Calculated properties

According to DFT-r2SCAN, neutral antisite Ga on the Ir sublattice (GaIr) in tetragonal Ga₄ZnIr (I4/mcm) (supercell size: 24 atoms) has a density of states within about 0.4 eV of the Fermi level of 0.356 states/eV per atom.